DFT results

formula & system & theory & remark & r(O-Si) [Å] & length of the O-C bond to the adsorbed species [Å] \\
\hline
a-SiO2 (4.1 OH/nm²) & surface O atom (bonded to Si, and to C of the adsorbate; 2.2 Å below the adsorbate-free surface's top heavy atom) beside reacted C2H4 (inserted into a surface Si-O bond), coverage 0.69 per nm² & r²SCAN+rVV10 & one small patch, and a learned potential made the glass; the surface is metastable, as it has a lower form; other products may be lower & 1.63 & 1.44 \\